Calculated properties

Compound	Space group	System	Functional	Remark	Surface energy [J/m²]
Sc4AsTe3	I4/mmm	(100) surface, 11.4 Å film	PET-MAD-S 1.6 (machine-learned potential)	-	0.33
(010)-oriented Ag2HgGeS3Te surface	Cm, No. 8	12.0 Å thick	HISS	doubtful: it includes the strain energy of another functional's geometry	0.26
(10-10)-oriented WCoGe surface	P-62m, No. 189	15.6 Å thick	r²SCAN+rVV10	doubtful: it includes the strain energy of another functional's geometry	2.68
(100)-oriented Ag8In2Sn surface	C2/m, No. 12	14.3 Å thick	DFT-LDA	doubtful: it includes the strain energy of another functional's geometry	1.08
(010)-oriented Pd6AgZn2 surface	Fmmm, No. 69	10.9 Å thick	DFT (PBEsol)	-	1.82
(001)-oriented MgYGe surface	I4/mmm, No. 139	22.7 Å thick	hybrid DFT (HSE06)	doubtful: it includes the strain energy of another functional's geometry	0.91
RhNi3Al4	P4/mmm	(110) surface, 10.2 Å film	HSEsol	doubtful: it includes the strain energy of another functional's geometry	2.02
(010)-oriented In2GaP2As surface	Cm, No. 8	4.1 Å thick	HSE03	doubtful: it includes the strain energy of another functional's geometry	0.50
(100)-oriented Ba2ThS6 surface	P4_2/nmc, No. 137	5.5 Å thick	PET-OMat-S (machine-learned potential)	-	0.36
Ti2NbRh3	P4/mmm	(110) surface, 4.1 Å film	r²SCAN+SOC	doubtful: it includes the strain energy of another functional's geometry	2.13
LiAg3Cl4	I-42m	(100) surface, 8.7 Å film	r²SCAN+D4+SOC	doubtful: it includes the strain energy of another functional's geometry	0.39
SnS (tin monosulfide)	P4/nmm, No. 129	(001)-oriented surface, 5.7 Å thick	MACE-MPA-0 (machine-learned potential)	-	0.00
W5Mo7	C2/m	(100) surface, 13.3 Å film	DFT (r2SCAN)	-	3.25
(001)-oriented TaVSi surface	Pnma, No. 62	11.8 Å thick	DFT (PBEsol)	-	3.09
MgNiIn	Pnma	(010) surface, 6.4 Å film	DFT (PBEsol)	-	1.11
YS2 (yttrium disulfide)	P2_1/c, No. 14	(001)-oriented surface, 15.4 Å thick	DFT (PBEsol)	-	0.90
NbSiSb	P4/nmm	(101) surface, 13.3 Å film	PET-MAD-S 1.6 (machine-learned potential)	-	1.65
BaSI	C2/m	(010) surface, 9.5 Å film	PET-OMat-S (machine-learned potential)	-	0.22
(11-20)-oriented Ru2PtNiAl4 surface	R-3m, No. 166	6.3 Å thick	DFT (PBEsol)	-	2.08
(100)-oriented PtSnS surface	Pca2_1, No. 29	6.1 Å thick	r²SCAN+SOC	doubtful: it includes the strain energy of another functional's geometry	0.68
AuCu2SiS4	I-42m	(100) surface, 5.4 Å film	hybrid DFT (HSE06)	doubtful: it includes the strain energy of another functional's geometry	0.46
(101)-oriented Y5Sc4Rh4 surface	I4/m, No. 87	11.8 Å thick	PET-MAD-S 1.6 (machine-learned potential)	-	1.21
(110)-oriented Hf2TaRu surface	P4/mmm, No. 123	6.8 Å thick	hybrid DFT (HSE06)	doubtful: it includes the strain energy of another functional's geometry	2.25
Co5InAl4	P4/mmm	(110) surface, 6.0 Å film	SevenNet-0 (machine-learned potential)	-	1.90
(100)-oriented Hf4AlP surface	I422, No. 97	9.8 Å thick	DFT-LDA	doubtful: it includes the strain energy of another functional's geometry	2.68
(010)-oriented Hg3ZnS4 surface	Cm, No. 8	10.1 Å thick	HISS+SOC	doubtful: it includes the strain energy of another functional's geometry	0.28
(11-20)-oriented Zr4GaPN2 surface	P-6m2, No. 187	8.3 Å thick	BEEF-vdW	doubtful: it includes the strain energy of another functional's geometry	1.88
(111)-oriented Rh3Ni surface	Pm-3m, No. 221	10.7 Å thick	DFT (PBEsol)	-	2.30
(101)-oriented SrNi4Ga2 surface	I4/mcm, No. 140	7.9 Å thick	r²SCAN+rVV10	-	1.55
(010)-oriented B3PAsSb surface	Cm, No. 8	8.5 Å thick	PBEsol+D3(BJ)	doubtful: it includes the strain energy of another functional's geometry	2.00
VMo5	Cmmm	(100) surface, 8.8 Å film	vdW-DF3-opt2	doubtful: it includes the strain energy of another functional's geometry	3.15
Zr4VN4	I4/m	(101) surface, 7.6 Å film	DFT (r2SCAN)	-	2.35